optB88-vdW predicts that SnSiGe2S4Se4 in Pm (remark: doubtful: it includes the strain energy of another functional's geometry) has a ΔH$_{mix}$ relative to SnGeS$_{2}$Se$_{2}$ (P21/m) and SiGeS$_{2}$Se$_{2}$ (P21/m) of 15.96 meV atom⁻¹.